Ir(CF$_3$C(O)CC(CF$_3$)O)(CO)$_2$ adsorbate on the Ir(211) slab / rev-vdW-DF2 (remark: some starts fell apart, so it may be short-lived) / C-F bond length of the adsorbed species: 1.35 Å